DFT results

Task: estimate the harmonic transition-state theory on optB88-vdW//rev-vdW-DF2 result for SiHOC(CH3)(CHC(CH3)(O))* → acac* + SiH* on the Si-terminated (011) surface of MnP-type RhSi (b < a < c) (acac: acetylacetonate) (remark: the same calculation in rev-vdW-DF2 missed its lab check on barriers).
Answer: log10(k1/s⁻¹), forward step, T = 200 °C -0.2, log10(k1/s⁻¹), forward step, T = 300 °C 2.4, log10(k1/s⁻¹), forward step, T = 400 °C 4.3 and common logarithm of the rate constant of the back reaction in s⁻¹ per site, at 300 °C and unit coverages 11.5

Task: estimate the r²SCAN molecular dynamics result for one impact of a neutral 50 eV Ar atom on (100)-oriented Si slab with a 2×1 reconstruction and every dimer atom singly terminated by H (incident along the normal, on a line that passes 1.92 Å from Si 1.2 Å below the top and 0.14 Å from Si 2.5 Å below the top, slab at 0 K, depths below the host's highest atom, negative above it) (remark: one trajectory, not a mean).
Answer: projectile's kinetic energy 0.8 fs into the simulation 50.02 eV, projectile's kinetic energy 5 fs into the simulation 49.97 eV, projectile's kinetic energy 9.2 fs into the simulation 49.81 eV, projectile's kinetic energy 13.4 fs into the simulation 49.18 eV, projectile's kinetic energy 17.7 fs into the simulation 46.91 eV and projectile's kinetic energy 22.1 fs into the simulation 40.97 eV

Task: estimate the rev-vdW-DF2//PBE0-D3(BJ) result for the gas-phase reaction cyclo[CH2CH2CH2CH2CH2CH2CHCH] → cyclo[CH2CH2CH2CH2CHCHCHCH] + H2 (remark: the same calculation in ωB97M-V missed its lab check on main-group barriers).
Answer: Eyring activation enthalpy at 298 K (single step) 222.0 kJ/mol

Task: estimate the HSE06 on r²SCAN geometries result for a Zn atom (bonded to 5 O; to 4 O without the defect; 2.61 Å from the defect) at interstitial H (charge -1; as a hydroxyl; nearest metals Ga at 2.4 Å, Zn at 2.5 Å, Zn at 2.6 Å, In at 2.7 Å and In at 2.8 Å) in amorphous InGaZnO4 cooled from the melt at 3 K/ps (remark: such values missed their lab check; a learned potential made the glass; metals trap two of the electrons, and in HSE06 such forms are almost never as stable as charge +1; includes a lasting rearrangement of the glass).
Answer: zinc-67 quadrupolar coupling C_Q 23.4 MHz

Task: estimate the DD-PBE0 result for one added water molecule (whole or as two hydroxyls) in amorphous In-Zn oxide (In:Zn = 2:1) (at a site beside a void where it rests at charge 0 as two hydroxyls, with O bonded to In at 2.19 Å, In at 2.22 Å, In at 2.29 Å, and O bonded to In at 2.14 Å, In at 2.22 Å, In at 2.50 Å) (remark: a learned potential made the glass; not checked against measurements, and a related check on crystals missed; one site in one model).
Answer: energy difference ΔE (two hydroxyls minus intact molecule) -0.32 eV

Q: What does ωB97M-V/SMD//B3LYP-D4 give for the fourth transition state in the aqueous cleavage of the Si-N bond of SiF3-N(SiH3)2 (a cluster model of silicon nitride) by F⁻ with NH4⁺ (3 further explicit waters, etchant at 1 mol/L, its parts already together, associative path; at this point: 2 H transfers)?
A: The Wiberg bond index (WBI) for the Si-N bond to the departing group is 0.38, the partial charge on the central Si from IAO population analysis is 1.96 e and the IAO-derived partial atomic charge on the N being displaced is -1.09 e.

Q: What does r²SCAN molecular dynamics give for the recoil ejection of Al from the surface of bare (111) face of Al (kick 25° from the outward normal at a random open azimuth to the Al atom, which has 9 Al-Al bonds to the surface and is outermost, 0.83 nm² cell at 0 K, one trajectory after a recoil of 5.38 eV)?
A: The E_kin,⊥ of the Al atom at 10.12 fs is 4.16 eV, the E_kin,⊥ of the Al atom at 19.36 fs is 3.85 eV, the E_kin,⊥ of the Al atom at 29.1 fs is 3.54 eV, the E_kin,⊥ of the Al atom at 39.37 fs is 3.13 eV, the E_kin,⊥ of the Al atom at 50.34 fs is 2.60 eV and the E_kin,⊥ of the Al atom at 62.27 fs is 2.04 eV.

Q: What does RPBE give for the Ru adatom on Al/Ru-terminated Os2Al3-type Ru2Al3(110) (ideal cut) (remark: the same calculation in r2SCAN missed its lab check on pure metals' adatoms; its lowest form is Ru on Al's site plus Al adatom; uses lower magnetic states in which it wasn't relaxed; this ideal face wouldn't be stable in equilibrium)?
A: The energy barrier for migration transverse to [-110] from the lowest metastable minimum on the path is 0.74 eV.

Q: What does HSE06-D3(BJ)//r²SCAN+rVV10 give for the etch step (*O)SiF3 + FNO(g) → *ONO + SiF4(g) (FNO breaking the last Si-O back bond; once the site has reacted with 2 HF) on amorphous SiO2 with 4.1 OH per nm² (at the Si that starts bonded to F at 1.56, F at 1.57, F at 1.57 and O at 1.60 Å, whose 1.60 Å bond breaks, 1.45 nm² cell) (remark: one patch of a glass that a learned potential made; one site of one small amorphous model; the surface is metastable, as it has a lower form)?
A: The theoretical E_gap (thin slab, incl. surface states, before reaction) is 7.53 eV, the pre-reaction highest occupied energy level of the slab with respect to vacuum is -9.13 eV, the energy of the lowest unoccupied state of the initial slab, referenced to vacuum is -1.60 eV, the theoretical electronic gap of the thin product slab (surface states included, no gas-phase products present) is 5.06 eV, the highest occupied eigenvalue of the reacted slab, referenced to the vacuum level, with no gas-phase products present is -8.59 eV and the bottom of the slab's unoccupied states relative to vacuum at the end of the step, with any evolved gas removed is -3.53 eV.

Q: What does HSE06 on r²SCAN geometries give for InAs (F-43m) at 6.25% Ge occupancy of the In site (1.1×10²¹ Ge atoms per cm³) (neutral dopant repeated periodically, cell clamped at the dopant-free r2SCAN+rVV10 lattice, SO coupling ignored) (remark: this method missed its lab check)?
A: The BM shift (undoped host, RBA, same electron density n) is 1.615 eV, the optical effective mass for the same electron doping modeled by a rigid Fermi-level shift in the undoped host is 0.248 m₀ and the unscreened plasma energy of the undoped host in the rigid-band approximation at the same electron concentration is 2.48 eV.

Q: What does HSE06 give for monoclinic (P21/c) HfO2 with Ti on 6.25% of the cation sites (stress-free, one quasi-random Hf30Ti2O64 cell)?
A: The mean static k value at fixed strain is 18.4, the lowest principal clamped static permittivity ε^S is 15.0, the intermediate principal value of the clamped static dielectric tensor is 18.9 and the highest principal component of the static clamped-strain permittivity is 21.3.

Q: What does LAK + Boltzmann transport with a constant mean free path give for A15 Nb3Ir (r2SCAN-relaxed structure) (remark: the same calculation in r2SCAN missed its lab check; the mean Hall coefficient's sign depends on the scattering that is assumed)?
A: The 295 K ordinary Hall coeff. (low field, − for electrons, + for holes) is -0.248 ×10⁻¹⁰ m³/C.

Q: What does ωB97M-V//r²SCAN+rVV10 give for the reaction BuNH2 → C4H10N* + H* (by N-H scission; BuNH2 = butylamine) on amorphous HfO2 with 6.7 OH per nm² (1.19 nm² cell) (remark: not checked against measurements; one patch of a glass that a learned potential made)?
A: The ΔE_rxn (separated reactants → adsorbed products) is -0.42 eV.

Task: estimate the scalar-relativistic r²SCAN result for a neutral Mg atom interacting with a neutral Ti atom in vacuum (lowest-energy electronic state found).
Answer: gap from the lowest to the next electron configuration found with the atoms 2.6 Å apart 0.14 eV

Q: What does binary-encounter-Bethe (BEB) theory on Hartree-Fock orbitals with an ωB97M-V threshold give for gaseous CH3CO (name: acetyl radical) (remark: not checked against measurements)?
A: The electron-impact total ionization cross section (TICS) at 10 eV is 0.115 Å², the electron-impact total ionization cross section (TICS) at 12 eV is 0.259 Å², the electron-impact total ionization cross section (TICS) at 15 eV is 0.493 Å², the electron-impact total ionization cross section (TICS) at 20 eV is 1.42 Å², the electron-impact total ionization cross section (TICS) at 30 eV is 3.27 Å² and the electron-impact total ionization cross section (TICS) at 50 eV is 5.04 Å².

Task: estimate the RPBE//rev-vdW-DF2 result for Ir(211) with adsorbed cyclo-CCCH2CH2CCHCH2CH2 (remark: the same calculation in rev-vdW-DF2 missed its lab check).
Answer: ΔEf [CH4(g)/H2(g) reference] 8.32 eV

Q: What does r²SCAN+rVV10 give for the tetragonal (P42/nmc) phase of Hf0.5Zr0.5O2 doped with Gd on 6.25% of cation sites, with 1.56% of the O sites vacant for charge compensation (epitaxially strained to the (001) plane of the polar phase at +2% biaxial strain, in its own lowest-energy orientation, single Hf15Zr15Gd2O63 SQS) (remark: the tetragonal cell is distorted, and is tetragonal only on average)?
A: The density ρ is 7.887 g cm⁻³ and the effective polar optical phonon frequency is 340 cm^-1.

Q: What does ωB97M-V//ωB97X-D3(BJ) give for the dissociation of gas-phase H2CS⁺ into HCS⁺ and H (remark: not checked against measurements)?
A: The reaction energy for dissociation at 0 K is 2.24 eV.

Q: What does scalar-relativistic PBE0 give for a neutral H atom interacting with a neutral Sr atom in vacuum (energies in the center-of-mass system, collision at zero impact parameter, lowest state found) (remark: not checked against measurements)?
A: The closest-approach distance at 1 eV is 1.432 Å, the closest-approach distance at 3 eV is 1.294 Å, the closest-approach distance at 10 eV is 1.039 Å, the closest-approach distance at 30 eV is 0.771 Å, the closest-approach distance at 100 eV is 0.516 Å and the closest-approach distance at 300 eV is 0.3204 Å.

Task: estimate the r2SCAN result for diffusion of interstitial H in elemental rhodium (No. 225) (remark: this method missed its lab check on activation energies).
Answer: migration barrier for 3D diffusion without ZPE correction 0.38 eV and migration energy for three-dimensional diffusion including zero-point energy 0.45 eV

Q: What does HSE06 give for F on O's site next to a vacancy of N in Si2N2O (Cmc21) (charge +1, spin 1/2, about C1 symmetry, nucleus: O with 2 Si at 1.60 to 1.64 Å, 3.82 Å from the atom with the most spin) (remark: this charge is never the stable one)?
A: The atomic p spin population ρp (PAW sphere) is 0.025 electrons.

Task: estimate the HSE06 on r²SCAN+rVV10 geometries result for h-AlN (layers fixed flat) with 8.33% Y on the cation sublattice in fully substituted c-axis columns (Al44Y4N48 periodic cell, no epitaxial constraint, relaxed lattice) (remark: not checked against measurements).
Answer: ΔE_VBM with respect to the wurtzite phase (aligned at anion sites) 1.44 eV and CBM relative to wurtzite CBM (aligned at the anions) 0.13 eV

Task: estimate the r²SCAN+rVV10 result for a C atom (in CO; bonded to O, and to Ni of the surface) of reacted COS (split into CO (on Ni) and S (on Al and Ni)) on clean NiAl(110) surface (θ = 1.08 nm⁻²) (remark: other products may be lower).
Answer: C–O bond length 1.15 Å, C(adsorbate)-Ni(surface) bond distance 1.75 Å and z coordinate relative to the highest non-hydrogen atom of the slab without adsorbate 1.8 Å

Q: What does r2SCAN give for an In atom (neighbours O at 2.07, 2.08, 2.19, 2.29, 2.31 and 2.34 Å; nearest metal Ga at 3.20 Å) in amorphous oxide with a metal composition of In:Ga:Zn = 2:2:1 (pristine structure from quench run 1) (remark: not checked against measurements; a learned potential made the glass)?
A: The ΔEB(In 1s, initial state) with respect to the pristine-film In average is 0.14 eV.